Compound	Space group	Method	G [GPa]	E [GPa]
Mg3SiTe	R-3m	r2SCAN+rVV10	19	47
Rb1 S4 Ta2	Pmmn, #59	DFT (r2SCAN)	29	73
CeTi7O16	Cm	DFT (r2SCAN)	47	128
S1 Se1	P3221, #154	DFT (r2SCAN)	7	17
In1 Li2 Te2	P-3m1, #164	DFT (r2SCAN)	12	33
Hg1 S4 Zn3	Pmn21, #31	r2SCAN+rVV10	28	75
Cu1 N3 Si2	Cmc21, #36	r2SCAN+rVV10	112	281
Cl1 Cu2 H1 Ir1 La4 Si3	R3m, #160	DFT (PBEsol)	40	104